First-principles data

SnCu2Rh [C2/m] by r²SCAN+D3(BJ)-ATM -> N(E) within ~0.4 eV of EF 0.432 states/eV per atom
RhIr2W [Cmcm] by HSE06 -> N(E) within ~0.4 eV of EF 0.468 states/eV per atom, maximum phonon frequency at Γ (simulation cell) 236.2 cm^-1, enthalpy of mixing ΔH_mix from the P63/mmc end members WIr3 and WRh3 -3.485 meV atom⁻¹
MgTa3B8 [P6/mmm] by rev-vdW-DF2 -> N(E) within ~0.4 eV of EF 0.237 states/eV per atom
Zn4AgInLa6 [I4/mmm], with the lattice vectors of Y6InAgZn4 by LDA -> N(E) within ~0.4 eV of EF 0.823 states/eV per atom
AgLaMgSi2 [F222] by r²SCAN+SOC -> N(E) within ~0.4 eV of EF 0.358 states/eV per atom
Al2V3Nb3 [I4mm] by r2SCAN -> N(E) within ~0.4 eV of EF 0.750 states/eV per atom, maximum phonon frequency at Γ (simulation cell) 342.7 cm^-1, enthalpy of mixing ΔH_mix from the P4/mmm end members V3Al and Nb3Al 50.13 meV atom⁻¹
NbTa2CN2 [Pm] by HISS -> N(E) within ~0.4 eV of EF 0.169 states/eV per atom
HfZrNiGa3 [R3m] by HSE06 -> N(E) within ~0.4 eV of EF 0.560 states/eV per atom, maximum phonon frequency at Γ (simulation cell) 295.9 cm^-1, enthalpy of mixing ΔH_mix from the R-3m end members Hf2NiGa3 and Zr2NiGa3 0.752 meV atom⁻¹
Y8Si5C [I-4] by PBEsol -> N(E) within ~0.4 eV of EF 0.425 states/eV per atom
Bi3GaIn2Cd3S3 [Cm] by AM05 -> N(E) within ~0.4 eV of EF 0.091 states/eV per atom
Sn3Fe6Ti2Hf [Immm] by PBEsol -> N(E) within ~0.4 eV of EF 0.525 states/eV per atom, GH 117.1 GPa, Hill Young's modulus EH 294.6 GPa, maximum phonon frequency at Γ (simulation cell) 285.0 cm^-1, enthalpy of mixing ΔH_mix from the Fm-3m end members TiFe2Sn and HfFe2Sn 7.377 meV atom⁻¹, VRH Poisson's ratio 0.258
Bi2Al3SbO6 [C2/m] by LDA -> N(E) within ~0.4 eV of EF 0.145 states/eV per atom, maximum phonon frequency at Γ (simulation cell) 614.1 cm^-1
Ga2Ni2Ge [C2/m] by PBEsol -> N(E) within ~0.4 eV of EF 0.306 states/eV per atom
NaSe [P-62m] by r²SCAN+D4 -> N(E) within ~0.4 eV of EF 0.360 states/eV per atom
PtHfSe2Te2 [C2/m] by vdW-DF2 -> N(E) within ~0.4 eV of EF 0.299 states/eV per atom
ordered TiSe1.5Te0.5 [P-6m2] by rVV10 -> N(E) within ~0.4 eV of EF 0.693 states/eV per atom
Sc2BN3 [C2/m] by HSE06 -> N(E) within ~0.4 eV of EF 0.092 states/eV per atom
Au2BeGeO4 [I-4] by r²SCAN+D3(BJ)-ATM -> N(E) within ~0.4 eV of EF 0.465 states/eV per atom
AlB2-type YB2 [P6/mmm] by PBEsol -> N(E) within ~0.4 eV of EF 0.354 states/eV per atom
Pt9TiHf2 [P-3m1], -0.75% biaxial strain parallel to (0001) by PBEsol -> N(E) within ~0.4 eV of EF 0.449 states/eV per atom, E_strain 2.852 meV atom⁻¹, half-trace of the in-plane stress tensor (compression negative) -3.986 GPa
Mo3Ge2Sn [P3m1] by optB88-vdW -> N(E) within ~0.4 eV of EF 0.810 states/eV per atom, electron spin polarization in an energy window around EF -4.02 %, largest local spin magnetic moment μ_spin 1.814 μB
MoCrV3 [Cmcm] by r2SCAN -> N(E) within ~0.4 eV of EF 1.117 states/eV per atom, maximum phonon frequency at Γ (simulation cell) 302.9 cm^-1, enthalpy of mixing ΔH_mix from the I4/mmm end members V3Cr2 and V3Mo2 21.61 meV atom⁻¹
RuCaBa2O6 [I4/m] by r2SCAN (remark: not the ground state; doubtful) -> N(E) within ~0.4 eV of EF 0.338 states/eV per atom, electron spin polarization in an energy window around EF 97.25 %, largest local spin magnetic moment μ_spin 1.202 μB
Ir5Mn [P2/m] by r²SCAN+SOC -> N(E) within ~0.4 eV of EF 0.861 states/eV per atom, largest local spin magnetic moment μ_spin 3.415 μB, largest orbital moment magnitude on any atom 0.086 μB
FeVO3 [R3c] by PBEsol (remark: doubtful) -> N(E) within ~0.4 eV of EF 0.592 states/eV per atom, electron spin polarization in an energy window around EF -89.38 %, GH 54.02 GPa, Hill Young's modulus EH 149.8 GPa, largest local spin magnetic moment μ_spin 3.477 μB, enthalpy of mixing ΔH_mix from the R-3c end members Fe2O3 and V2O3 -20.88 meV atom⁻¹
1T-NbS2 by vdW-DF3-opt1 -> N(E) within ~0.4 eV of EF 0.520 states/eV per atom
Pt4TaHf [Cmmm] by TM -> N(E) within ~0.4 eV of EF 0.395 states/eV per atom
In3AlCuAg [I212121] by HSE06 -> N(E) within ~0.4 eV of EF 0.298 states/eV per atom, enthalpy of mixing ΔH_mix from the P4/mmm end members AgCuIn4 and AgCuAl4 39.48 meV atom⁻¹
AlWBa2O6 [Fm-3m] by HSE06 -> N(E) within ~0.4 eV of EF 0.400 states/eV per atom
ordered TaSb1.5As0.5 [P1] by r2SCAN -> N(E) within ~0.4 eV of EF 0.159 states/eV per atom, enthalpy of mixing ΔH_mix from the C2/m end members TaAs2 and TaSb2 12.61 meV atom⁻¹
La2InGa3Al4 [Amm2] by LDA -> N(E) within ~0.4 eV of EF 0.427 states/eV per atom, enthalpy of mixing ΔH_mix from the I4/mmm end members LaGa2Al2 and LaIn2Al2 7.447 meV atom⁻¹
Li2HfIn3 [P4/mmm] by PBEsol -> N(E) within ~0.4 eV of EF 0.393 states/eV per atom, maximum phonon frequency at Γ (simulation cell) 339.7 cm^-1